When CoFe₄Ni₃ in C2, no. 5 is calculated with HSE06, the net spin moment is 2.0 μB per atom.
We ran LDA on Cu2Sb-type manganese aluminum germanide (+1% axial strain in the [100] direction) and found that its net spin moment is 0.7 μB per atom. In the lab, unstrained MnAlGe (Cu2Sb type, P4/nmm) shows a saturation moment per atom of 0.567 μB (spontaneous moment).
We ran SCAN on gaspéite (nickel(II) carbonate) (+2% axial strain in the [1-100] direction) (remark: not the ground state) and found that its net spin moment is 0.4 μB per atom.
When OsCuC₅N₆O in I4mm, no. 107 is calculated with PBEsol+SOC, the net spin moment is 0.1 μB per atom.